Calculations on Li2MnF5 in C2/c with r2SCAN+U yield a Neel temperature of 6.9 K, a mean field temperature of 35 K, a Curie Weiss temperature of -31 K, a magnon bandwidth of 4.6 meV and a fastest magnon speed of 2.5 km/s. In the lab, it shows a Curie-Weiss temperature of -66 K (powder, magnetic susceptibility).
Calculations on Zr2CoRhSb2 in Pm with DFT (r2SCAN) yield an energy of formation of -0.9 eV/atom.
Calculations on Ca4ScSe5 in I4/mmm with r2SCAN+rVV10 yield a bulk modulus of 59 GPa.
Calculations on KEr2Cu3Se5 in Cmcm with DFT (r2SCAN) yield a mean electron mass of 0.49 m_e.
With DFT (r2SCAN), we obtain for Sc6AuAs2Se3 in C2/m a plasma frequency of 2.37 eV, a rms Fermi velocity of 3.08 ×10⁵ m/s, a resistivity times mean free path of 29.7 ×10⁻¹⁶ Ω m², a lowest plasma frequency of 1.70 eV, a highest plasma frequency of 2.72 eV and a resistivity times mean free path along best axis of 22.9 ×10⁻¹⁶ Ω m².
Calculations on C13H15NO5S in P-1 with r2SCAN+rVV10 yield a volume of 9 Å³/atom.
With r2SCAN+U, we obtain for PbCdNiF6 in P-31c a largest spin moment within a sphere of 1.75 μB.
Calculations on Li4TiSnO6 in C2 with r2SCAN shifted to the HSE06 gap yield a refractive index at 589 nm (perpendicular to the ab plane) of 1.92, a refractive index at 589 nm (along b) of 2.00 and a refractive index at 589 nm (along a) of 2.01.
Calculations on C7H6BFO3 in P-1 with r2SCAN+rVV10 shifted to the HSE06 gap yield a refractive index at 589 nm (at 17° from a) of 1.51, a refractive index at 589 nm (at 23° from b) of 1.89 and a refractive index at 589 nm (at 12° from c) of 2.08.
Calculations on Sc5Au2Si2 in Cmce with DFT (r2SCAN) yield a mean Bader charge (Sc) of 1.55 e, a mean Bader charge (Au) of -1.96 e and a mean Bader charge (Si) of -1.92 e.
Calculations on Eu2Ta2O7 in Cmcm with DFT (r2SCAN) yield a computed band gap with spin-orbit coupling of 0.00 eV.
Calculations on Bi2ScCrO6 in P21/c with r2SCAN+U yield an elastic constant (C44) of 91.6 GPa, an elastic constant (C55) of 81.7 GPa, an elastic constant (C66) of 84.0 GPa, an elastic constant (C15) of 2.5 GPa, an elastic constant (C25) of -0.6 GPa and an elastic constant (C35) of -2.0 GPa.